First-principles data

compound & space group & system & functional & mean atomic volume [Å³ per atom] \\
\hline
K2ZnZrO4 & F-43m & under 3 GPa & PBEsol+U & 20 \\
Gd2EuO3 & Imm2 & +4.5% uniaxial strain along [100] & MACE-MPA-0 (machine-learned potential) & 20 \\